Calculated properties

formula & case & method & remark & result \\
\hline
a-Si:H supercell of composition H$_{12}$Si$_{108}$ (hydrogen atomic fraction 10%) & reaction Si-H + H2O → Si-OH + H2 of one molecule with one Si-H bond, at one 1.49 Å bond picked as typical, with the attacked Si bonded to H at 1.49, H at 1.49, Si at 2.34 and Si at 2.36 Å, and the leaving H to 1 Si & transition-state theory on r2SCAN+rVV10 & not checked against measurements; a learned potential made the glass; some cells of the glass have a lower form; no tunnelling or back reaction & log10 of the rate in s⁻¹, normalized per bond, at the equilibrium gas loading for 1 bar and 400 °C -5.3; log10 of the rate in s⁻¹, normalized per bond, at the equilibrium gas loading for 1 bar and 900 °C -0.6 \\
SiOCN (amorphous, 11 at% H, model formula Si$_{40}$O$_{40}$N$_{18}$C$_{10}$H$_{14}$) & reaction Si-N + NH3 → Si-NH2 + H-N of one molecule with one Si-N bond, one typical scissile bond of 1.77 Å, first coordination shell of the attacked Si: 1 O, 2 N, 1 C, of the leaving N: 3 Si at 107° and 122° from the bond & transition-state theory on r2SCAN+rVV10 & not checked against measurements; the glass is a bond-switching model; other bonds change too; leaves out any barrier to the bond's final parting; no tunnelling or back reaction & log10 of the rate in s⁻¹, normalized per bond, at the equilibrium gas loading for 1 bar and 400 °C -22.2; log10 of the rate in s⁻¹, normalized per bond, at the equilibrium gas loading for 1 bar and 900 °C -10.7 \\
amorphous phase of HfO$_{2}$ & reaction Hf-O + NH3 → Hf-NH2 + H-O of one molecule with one Hf-O bond, one representative bond, d(Hf–O) = 2.25 Å, forming ∠Hf–O–Hf = 106° and 140°, attacked Hf bound to 6 O, leaving O to 3 Hf & transition-state theory on r2SCAN+rVV10 & not checked against measurements; a learned potential made the glass; other bonds change too; the search is unsure in glasses with a metal; the attacked bond doesn't fully break; no tunnelling or back reaction & log10 of the rate in s⁻¹, normalized per bond, at the equilibrium gas loading for 1 bar and 400 °C -14.0; log10 of the rate in s⁻¹, normalized per bond, at the equilibrium gas loading for 1 bar and 900 °C -6.2 \\
amorphous phase of Na$_{2}$Si$_{2}$O$_{5}$ & reaction Na-O + H2O → Na-OH + H-O of one molecule with one Na-O bond, one site picked for a low TS, d(Na–O) = 2.48 Å, CN(attacked Na) = 4 O, CN(leaving O) = 1 Si + 3 Na, angles to the bond at O = 96°, 120°, 121° & transition-state theory on r2SCAN+rVV10 & not checked against measurements; a learned potential made the glass; other bonds change too; the search is unsure in glasses with a metal; leaves out any barrier to the bond's final parting; includes a lasting rearrangement of the glass; no tunnelling or back reaction & log10 of the rate in s⁻¹, normalized per bond, at the equilibrium gas loading for 1 bar and 400 °C 9.0; log10 of the rate in s⁻¹, normalized per bond, at the equilibrium gas loading for 1 bar and 900 °C 8.0 \\
amorphous phase of La$_{2}$Si$_{2}$O$_{7}$ & reaction Si-O + H2O → Si-OH + H-O of one molecule with one Si-O bond, one typical bond, r(Si–O) = 1.6 Å, CN(attacked Si) = 4 O, CN(leaving O) = 1 Si + 2 La, θ at O = 124°, 134° relative to the bond & transition-state theory on r2SCAN+rVV10 & not checked against measurements; a learned potential made the glass; other bonds change too; may be several orders of magnitude too high; the search is unsure in glasses with a metal; the highest of 3 saddles; rough, as the saddle's unstable mode wasn't resolved; a higher saddle may lie on the way; no tunnelling or back reaction & log10 of the rate in s⁻¹, normalized per bond, at the equilibrium gas loading for 1 bar and 25 °C -15.3 \\
phosphosilicate glass with one P to eight Si (modelled as Si32P4O74) & reaction Si-O + H2O → Si-OH + H-O of one molecule with one Si-O bond, at one 1.62 Å bond picked as typical, with the attacked Si bonded to 4 O, and the leaving O to 2 Si at an angle of 137° to the bond & transition-state theory on r2SCAN+rVV10 & not checked against measurements; the glass is a bond-switching model; includes a lasting rearrangement of the glass; no tunnelling or back reaction & log10 of the rate in s⁻¹, normalized per bond, at the equilibrium gas loading for 1 bar and 400 °C -5.2; log10 of the rate in s⁻¹, normalized per bond, at the equilibrium gas loading for 1 bar and 900 °C -0.8 \\
hydrogen-free a-SiOC containing 9 at.% carbon (Si$_{42}$C$_{10}$O$_{64}$ cell) & reaction Si-C + NH3 → Si-NH2 + H-C of one molecule with one Si-C bond, at one 1.96 Å bond picked for a low product, with the attacked Si bonded to 3 O and 1 C, and the leaving C to 4 Si at angles of 105°, 106° and 127° to the bond & transition-state theory on r2SCAN+rVV10 & not checked against measurements; the glass is a bond-switching model; other bonds change too; may be several orders of magnitude too high; the highest of 3 saddles; a higher saddle may lie on the way; no tunnelling or back reaction & log10 of the rate in s⁻¹, normalized per bond, at the equilibrium gas loading for 1 bar and 25 °C -23.9 \\
amorphous HfAl2O5 & reaction Al-O + NH3 → Al-NH2 + H-O of one molecule with one Al-O bond, at one 1.79 Å bond picked as typical, with the attacked Al bonded to 4 O, and the leaving O to 1 Al and 2 Hf at angles of 120° and 128° to the bond & transition-state theory on r2SCAN+rVV10 & not checked against measurements; a learned potential made the glass; other bonds change too; may be several orders of magnitude too high; the search is unsure in glasses with a metal; rough, as the saddle's unstable mode wasn't resolved; the attacked bond doesn't fully break; a higher saddle may lie on the way; no tunnelling or back reaction & log10 of the rate in s⁻¹, normalized per bond, at the equilibrium gas loading for 1 bar and 25 °C -40.6 \\